First-principles data

[RPBE] aluminum nitride in No. 186, wurtzite, uniaxial tension along [10-10], all other stress components relaxed (remark: the same calculation in r2SCAN missed its lab check): ideal tensile strength (ITS, first local maximum in true stress) = 39.8 GPa
[r²SCAN] Si in Fd-3m, ordered alloy with Sn on 1 of 16 Si sites, neutral Si15Sn cell of symmetry F-43m, in tension along [111], other stresses relaxed (remark: not checked against measurements; earlier instabilities weren't tested): ideal tensile strength (ITS, first local maximum in true stress) = 19.1 GPa, engineering tensile strain at peak stress = 17.5 %, change in ideal tensile strength relative to the pure host = -10.5 %
[GGA-PBEsol] molybdenum in No. 229, relaxed [100] tensile loading at a fixed hydrostatic pressure of 4 GPa, with the pressurized crystal as the stress and strain reference (remark: not checked against measurements): ideal tensile strength (ITS, first local maximum in true stress) = 31.1 GPa, engineering tensile strain at peak stress = 12.5 %